Simulation summary

Formula & Space group & System & Theory & Result \\
\hline
ordered Zr0.25Ti0.75O2 & P-4m2, #115 & uniaxially strained by -0.75% along [110] & GFN1-xTB (tight binding) & energy relative to the unstrained structure 0.278 meV atom⁻¹; uniaxial stress σ (positive in tension) -1.097 GPa \\
As3Ga2In4Sb3 & Amm2, #38 & strained +2.25% in shear between [100] and [010] & MACE-MPA-0 (machine-learned potential) & energy relative to the unstrained structure 0.718 meV atom⁻¹; τ 0.400 GPa \\
SnSiGe2 & P-4m2 & +2% biaxial strain in the (001) plane, other dimensions held & DFT-PBE & energy relative to the unstrained structure 7.933 meV atom⁻¹; average in-plane stress (tensile positive) 2.457 GPa \\
ScInN2 & R-3m & +2% biaxial strain in the (0001) plane, other dimensions held & DFT-PBE & energy relative to the unstrained structure 13.50 meV atom⁻¹; average in-plane stress (tensile positive) 8.361 GPa \\